Calculated properties

Tl3Mg (P63/mmc), +1.5% uniaxial strain along [11-20]
functional: r2SCAN
calculated band gap: 0.00 eV

B3 AlP, constrained to the GaP lattice
functional: HSE06@PBE
calculated band gap: 2.35 eV
observed: unstrained AlP (zincblende, F-43m): band gap 2.45 eV (298 K, indirect)

In2Ga6Te3Se5 (P3m1), +3.6% shear strain between [1-100] and [0001]
functional: r²SCAN+D3(BJ)
calculated band gap: 0.84 eV

ordered Hg₀.₅Zn₀.₅S (R3m), at a pressure of 2 GPa
functional: HSE06@PBE
calculated band gap: 1.35 eV